ZrTiTe4 in P2/m, -2% uniaxial strain along [001] by HSE03+SOC (remark: doubtful) → mean density of states in a window of roughly ±0.2 eV centred on E$_F$ 0.237 states/eV per atom
MoPt2-type VPt$_2$, (010) plane strained biaxially by -2.25%, remaining dimensions unchanged by LDA → mean density of states in a window of roughly ±0.2 eV centred on E$_F$ 0.641 states/eV per atom, avg. Fermi velocity v$_F$ 4.991 10⁵ m/s
AgTeF6 in Fm-3m, +0.8% biaxial strain in the (111) plane by r²SCAN → mean density of states in a window of roughly ±0.2 eV centred on E$_F$ 0.177 states/eV per atom, strain energy 0.140 meV/atom, mean biaxial stress (tension positive) 0.132 GPa
ZrNi$_2$Sb in P6$_3$/mmc by WC → mean density of states in a window of roughly ±0.2 eV centred on E$_F$ 0.754 states/eV per atom
Ta$_3$W$_2$ in I4/mmm by revTPSS → mean density of states in a window of roughly ±0.2 eV centred on E$_F$ 0.877 states/eV per atom
SrLaZr$_2$O$_6$ in I-42m by r2SCAN+rVV10 → mean density of states in a window of roughly ±0.2 eV centred on E$_F$ 0.353 states/eV per atom
Ti2NbRh3 in P4/mmm by HSE06 → mean density of states in a window of roughly ±0.2 eV centred on E$_F$ 0.697 states/eV per atom
Rb2ZnF6 in Fm-3m, on the lattice of Rb2HgF6 by r²SCAN (remark: doubtful: a missing or small moment may come from starting with too little spin, or none) → mean density of states in a window of roughly ±0.2 eV centred on E$_F$ 1.107 states/eV per atom
TiIrRuAl6 in P4mm by HISS → mean density of states in a window of roughly ±0.2 eV centred on E$_F$ 0.221 states/eV per atom
Ti$_3$VC$_2$As$_2$ in P3m1, in the Ti$_3$VC$_2$Sb$_2$ lattice by HSE06 → mean density of states in a window of roughly ±0.2 eV centred on E$_F$ 0.384 states/eV per atom
CuSiSO$_2$ in Pmc2$_1$, at p = 1 GPa by PBEsol+D3 → mean density of states in a window of roughly ±0.2 eV centred on E$_F$ 0.456 states/eV per atom
Ni$_3$Al$_2$Si in P4/mmm by HSE12 → mean density of states in a window of roughly ±0.2 eV centred on E$_F$ 0.225 states/eV per atom
PdTeSe in P2$_1$/m by r²SCAN → mean density of states in a window of roughly ±0.2 eV centred on E$_F$ 0.418 states/eV per atom, ħω_p (directional average) 4.514 eV, direction-averaged resistivity scaling figure of merit (ρ$_{0λ}$) 16.54 10⁻¹⁶ Ω m², ΔE (vs. P3m1 phase) 7.33 meV/atom
HfTi$_2$N$_2$ in Immm, at p = 7.5 GPa by r²SCAN → mean density of states in a window of roughly ±0.2 eV centred on E$_F$ 0.387 states/eV per atom
HfCuGa in Immm by PBEsol → mean density of states in a window of roughly ±0.2 eV centred on E$_F$ 0.655 states/eV per atom, ħω_p (directional average) 4.355 eV, direction-averaged resistivity scaling figure of merit (ρ$_{0λ}$) 11.97 10⁻¹⁶ Ω m²
CaMgZn2In in I-4m2, on the lattice of CaMgZn2Al by r²SCAN → mean density of states in a window of roughly ±0.2 eV centred on E$_F$ 0.436 states/eV per atom
CaBi in P6$_3$/mmc, ε$_{biax}$ = +0.8% in the (0001) plane by PBEsol → mean density of states in a window of roughly ±0.2 eV centred on E$_F$ 0.342 states/eV per atom, avg. Fermi velocity v$_F$ 7.630 10⁵ m/s, mean biaxial stress (tension positive) 0.643 GPa
BaAgGe$_3$ in I4mm by r²SCAN → mean density of states in a window of roughly ±0.2 eV centred on E$_F$ 0.228 states/eV per atom
HfTaNb in Imma by MS1 → mean density of states in a window of roughly ±0.2 eV centred on E$_F$ 1.815 states/eV per atom
MoSi in P2$_1$3 by vdW-DF-C09 → mean density of states in a window of roughly ±0.2 eV centred on E$_F$ 0.680 states/eV per atom
Y3InO in Pm-3m by mBEEF → mean density of states in a window of roughly ±0.2 eV centred on E$_F$ 0.613 states/eV per atom
ScPt$_5$Si in P4/mmm by PBEsol → mean density of states in a window of roughly ±0.2 eV centred on E$_F$ 0.366 states/eV per atom, G$_{VRH}$ 97.67 GPa, polycrystalline Young's modulus (Hill) 256.6 GPa, elastic stiffness constant C$_{11}$ 336.9 GPa, elastic stiffness constant C$_{12}$ 198.8 GPa, elastic stiffness constant C$_{13}$ 160.2 GPa
Rh$_2$Al$_3$ in P-3m1 by r2SCAN+rVV10 → mean density of states in a window of roughly ±0.2 eV centred on E$_F$ 0.548 states/eV per atom
YRhAuCd in Pmmm by HSE06 → mean density of states in a window of roughly ±0.2 eV centred on E$_F$ 0.480 states/eV per atom, avg. Fermi velocity v$_F$ 6.218 10⁵ m/s
orthorhombic ruthenium diboride, ε$_{biax}$ = +0.5% in the (100) plane by PBEsol → mean density of states in a window of roughly ±0.2 eV centred on E$_F$ 0.210 states/eV per atom, strain energy 0.906 meV/atom, mean biaxial stress (tension positive) 3.383 GPa
SrCuGe in P63/mmc by LDA → mean density of states in a window of roughly ±0.2 eV centred on E$_F$ 0.795 states/eV per atom
YCu$_5$Sb in P4/mmm by r²SCAN (remark: doubtful: it relaxed to a cell whose proportions differ from the given one's by over 8%) → mean density of states in a window of roughly ±0.2 eV centred on E$_F$ 0.492 states/eV per atom
SnCu in P6/mmm by HSE06 → mean density of states in a window of roughly ±0.2 eV centred on E$_F$ 0.333 states/eV per atom
SrLiCu$_2$ in R-3m by PBEsol (remark: doubtful) → mean density of states in a window of roughly ±0.2 eV centred on E$_F$ 0.361 states/eV per atom
ZrCo$_3$Si$_2$ in P6/mmm by LDA (VWN) → mean density of states in a window of roughly ±0.2 eV centred on E$_F$ 0.629 states/eV per atom
W$_2$VSi$_2$Ge in Cmmm, in the Ti$_2$VSi$_2$Ge lattice by SG4 → mean density of states in a window of roughly ±0.2 eV centred on E$_F$ 0.658 states/eV per atom
HfHgTe$_2$ in P3m1 by LDA → mean density of states in a window of roughly ±0.2 eV centred on E$_F$ 0.199 states/eV per atom, avg. Fermi velocity v$_F$ 4.149 10⁵ m/s